Calculated properties

| Formula | Space group | Method | Electronic contribution to the dielectric constant (r2SCAN) |
|---|---|---|---|
| AgAuPS3 | C2 | r2SCAN, on the structure from r2SCAN+D4 | 7.34 |
| Tl2SeO4 | P-3m1, no. 164 | r2SCAN, on the structure from r2SCAN+rVV10 | 4.03 |
| CuPS | Cc | r2SCAN, on the structure from HSEsol | 10.81 |
| YCu3Se3 | R-3 | r2SCAN, on the structure from HSE06 | 9.67 |